## chalcopyrite AlCuTe2, magnesium substituting for aluminum, site fraction 1/8
SevenNet-l3i5 (machine-learned potential) results
ΔE_sub: -0.4 eV